Ni₂SiO₆ (space group P3̄1m); r²SCAN; m*_e along the lightest axis 0.53 m_0; heaviest principal electron mass 0.60 m_0; splitting between the lowest and next conduction bands at the conduction band minimum 0.70 eV; minimum CB to CB+1 separation ΔE_min around the CBM 0.56 eV; magnitude of the exchange splitting of the conduction band edge 0.00 eV; hole effective mass in the lightest direction 1.88 m_0
GeSi₂As₃ (space group Cmc2₁); r2SCAN+rVV10; m*_e along the lightest axis 0.32 m_0; heaviest principal electron mass 0.34 m_0; splitting between the lowest and next conduction bands at the conduction band minimum 0.20 eV; minimum CB to CB+1 separation ΔE_min around the CBM 0.00 eV; magnitude of the exchange splitting of the conduction band edge 0.00 eV; hole effective mass in the lightest direction 0.12 m_0